Calculated properties

At the RPBE ΔSCF on r2SCAN+rVV10 geometries level, a surface Ti atom (bonded to H and 5 N; 0.1 Å below the adsorbate-free surface's top heavy atom; one of 3 alike) beside the adsorbed product of the step SiH3* → SiH2* + H* (earlier: SiH3(NiPr2) dissociates at its bond to NiPr2) on pristine TiN(100) (coverage 0.86 per nm²) (remark: its lab check passed, but had no case like this; the product may have lower forms) shows a ΔBE(Ti 2p3/2) vs. the substrate peak of 0.05 eV.
At the level of a mean-field microkinetic model on optB88-vdW//rev-vdW-DF2 (worse than guessing on published processes), thermal ALD of ScSi on Sc/Si-terminated ScSi(010) (axes c < a < b) from ScCp3, then SiH4 (doses: 10 Pa for 2 s then 100 Pa for 10 s, with 5 s purges) (remark: this model missed its lab check; the model has no silicide that is richer in Si; the precursor already loosens a ligand as it lands; the model has no sink for the precursor's carbon, so any that stays limits growth; no growth of ScSi; that may be false, as this functional puts deposition too far uphill) shows a net growth per cycle (GPC) of Sc at 100 °C of 0.00 atoms/nm².
At the LAK on r2SCAN geometries level, an O atom (bonded to 1 In and 3 Zn at 1.91 to 2.10 Å) in amorphous In-Ga-Zn oxide (In:Ga:Zn = 1:1:4) (defect-free, quenched sample 6) (remark: such values missed their lab check; a learned potential made the glass) shows a C_Q(¹⁷O) of 3.36 MHz.
At the HSE06 level, the Hf_Al–Y_Al complex in alpha-aluminum oxide (space group R-3c, No. 167) (charge 0, spin 1/2, about C3 symmetry) shows a sum of Al atomic spin populations of 0.02 electrons, a sum of Hf atomic spin populations of 0.52 electrons, a sum of O atomic spin populations of 0.30 electrons and a sum of Y atomic spin populations of 0.16 electrons.